With DD-r2SCANH, we obtain for Al2Ga5ScN8 (Cm) a computed widest gap near the Fermi level of 4.296 eV and a computed gap between filled and empty levels of 4.296 eV.

Calculations on a Hg dopant on a Ga site in AlGa2InP4 (P-42m) (site fraction 1/8) with r2SCAN+rVV10 yield a computed widest gap near the Fermi level of 1.574 eV and a computed gap between filled and empty levels of 0.000 eV.

Calculations on a S dopant on an O site (site 1 of 3) in lanthanum pyrosilicate (C2/m) (site fraction 1/21) with HSE06 hybrid DFT yield a computed widest gap near the Fermi level of 5.551 eV and a computed gap between filled and empty levels of 5.551 eV.

In the lab, undoped MoO3 (Pnma) shows a band gap of 2.9 eV. Calculations on a Li dopant on a Mo site in alpha-molybdic oxide (25% Li doping) with SCAN0 yield a computed widest gap near the Fermi level of 3.125 eV, a computed gap between filled and empty levels of 3.125 eV, a net spin moment of the cell of 3 μB and a largest spin moment on one atom of 0.901 μB.

Calculations on a neutral S vacancy (site 2 of 4) in Zn3HgS2Se2 (P3m1) (supercell of 48 atoms) with HSE06 hybrid DFT yield a computed widest gap near the Fermi level of 0.915 eV and a computed gap between filled and empty levels of 0.915 eV.

Calculations on a Re dopant on a Zr site (4-fold site) in Zr3GeO8 (I-42m) (8.33% Re doping) with DD-r2SCANH (remark: doubtful) yield a computed widest gap near the Fermi level of 2.464 eV.

With HISS, we obtain for a Te dopant on an I site in a sheet of cadmium diiodide (site fraction 1/24) a computed widest gap near the Fermi level of 2.519 eV, a computed gap between filled and empty levels of 0.865 eV, a net spin moment of the cell of 1 μB and a largest spin moment on one atom of 0.470 μB.

Calculations on a neutral Sr-on-Si antisite in cubic perovskite strontium metasilicate (supercell of 40 atoms) with HSE06 hybrid DFT (remark: doubtful: the moment doesn't fit the electron count, so bands are partly filled on this k-mesh) yield a computed widest gap near the Fermi level of 6.693 eV, a computed gap between filled and empty levels of 0.000 eV, a net spin moment of the cell of 0.500 μB and a largest spin moment on one atom of 0.049 μB.

With r2SCAN+D3(BJ), we obtain for Ru2LaBa3O9 (P63/mmc) a computed widest gap near the Fermi level of 0.550 eV and a computed gap between filled and empty levels of 0.550 eV.

Calculations on gallium orthoniobate (C2/m) with r2SCAN0 yield a computed widest gap near the Fermi level of 6.341 eV and a computed gap between filled and empty levels of 6.341 eV.

With DD-PBE0, we obtain for NbTaY2O8 (P1) a computed widest gap near the Fermi level of 5.829 eV and a computed gap between filled and empty levels of 5.829 eV.

Calculations on Ga2CuAsSe2 (I-4m2) with mBEEF yield a computed widest gap near the Fermi level of 0.230 eV and a computed gap between filled and empty levels of 0.230 eV.

With vdW-DF2, we obtain for a Ru dopant on a W site in scheelite-type barium tungsten oxide (site fraction 1/4) a computed widest gap near the Fermi level of 1.778 eV and a computed gap between filled and empty levels of 0.685 eV.

Calculations on a neutral interstitial O atom in ThRb2Cl2I4 (C2/m) (supercell of 36 atoms) with DD-PBE0 yield a computed widest gap near the Fermi level of 4.748 eV and a computed gap between filled and empty levels of 4.748 eV.

With rVV10, we obtain for Cl substituting for Te in Sb2Se2Te (R3m) (1 in 7) a computed widest gap near the Fermi level of 0.318 eV and a computed gap between filled and empty levels of 0.000 eV.

Calculations on CoRb3H6 (Fm-3m) with DSH yield a computed widest gap near the Fermi level of 6.847 eV and a computed gap between filled and empty levels of 6.847 eV.

Calculations on ZnNaSO4F (C2/c) with HSE06 hybrid DFT yield a computed widest gap near the Fermi level of 6.733 eV and a computed gap between filled and empty levels of 6.733 eV.

With PBEsol+D3(BJ), we obtain for a Sb dopant on a Zn site in ZnBa2O2Cl2 (C2/m) (site fraction 1/6) a computed widest gap near the Fermi level of 2.193 eV and a computed gap between filled and empty levels of 0.648 eV.

Calculations on a Cl dopant on an O site (site 4 of 5) in ZrHfY4O10 (P-1) (site fraction 1/20) with HSE06 hybrid DFT yield a computed widest gap near the Fermi level of 5.391 eV and a computed gap between filled and empty levels of 0.000 eV.

Calculations on a P dopant on a C site in Al2CS (P-4m2) (site fraction 1/8) with DFT (PBEsol) yield a computed widest gap near the Fermi level of 0.519 eV and a computed gap between filled and empty levels of 0.000 eV.

Calculations on Ga3In4Sb7 (R3) with HISS yield a computed widest gap near the Fermi level of 0.783 eV and a computed gap between filled and empty levels of 0.783 eV.

With LC-ωPBE, we obtain for a neutral Se vacancy (next to 2 Cd and 2 Zn) in Cd3Zn4Se7 (R3) (28-atom cell) a computed widest gap near the Fermi level of 6.266 eV and a computed gap between filled and empty levels of 6.266 eV.

With DFT-LDA, we obtain for AlRbC2O6 (R-3) a computed widest gap near the Fermi level of 4.612 eV and a computed gap between filled and empty levels of 4.612 eV.

With HSE06 hybrid DFT, we obtain for Ni4Hf3As4 (Fmm2) a computed widest gap near the Fermi level of 0.760 eV and a computed gap between filled and empty levels of 0.760 eV.

As measured, BaTiO3 (perovskite) has a band gap of 3.2 eV (approximate, undoped). Calculations on barium titanium oxide (Amm2) with HSE06 hybrid DFT yield a computed widest gap near the Fermi level of 3.637 eV and a computed gap between filled and empty levels of 3.637 eV.

Calculations on Br substituting for Cl in Rb2AgCrCl6 (R-3) (1 in 18) with r2SCANh yield a computed widest gap near the Fermi level of 2.451 eV, a computed gap between filled and empty levels of 2.451 eV, a net spin moment of the cell of 9 μB and a largest spin moment on one atom of 2.884 μB.

Experiment gives undoped GaN (zincblende, F-43m) a band gap of 3.3 eV (0 K, direct). Calculations on a Cr dopant on a Ga site in zinc-blende gallium mononitride (F-43m) (6.25% Cr doping) with mBEEF yield a computed widest gap near the Fermi level of 1.732 eV and a computed gap between filled and empty levels of 0.000 eV.

In the lab, undoped CdSiP2 (chalcopyrite, I-42d) shows a band gap of 2.2 eV (298 K). Calculations on a Mg dopant on a Cd site in cadmium silicon diphosphide (I-42d) (site fraction 1/8) with HSE06 hybrid DFT yield a computed widest gap near the Fermi level of 2.019 eV and a computed gap between filled and empty levels of 2.019 eV.

Calculations on a Ge dopant on a B site in hexagonal magnesium boronitride (site fraction 1/8) with HSE06 hybrid DFT yield a computed widest gap near the Fermi level of 1.158 eV, a computed gap between filled and empty levels of 1.158 eV, a net spin moment of the cell of 1 μB and a largest spin moment on one atom of 0.186 μB.

With WC, we obtain for a neutral Cl vacancy in cesium tetrachloroplatinate(II) (P4/mmm) (supercell of 28 atoms) (remark: doubtful) a computed widest gap near the Fermi level of 1.527 eV.

Calculations on a neutral Ge interstitial in AlYGe2O7 (C2) (supercell of 33 atoms) with GW (G0W0 from r2SCAN) yield a computed widest gap near the Fermi level of 4.176 eV and a computed gap between filled and empty levels of 4.176 eV.

With r2SCAN0, we obtain for hexagonal YGaO3 (P63cm) a computed widest gap near the Fermi level of 5.852 eV and a computed gap between filled and empty levels of 5.852 eV.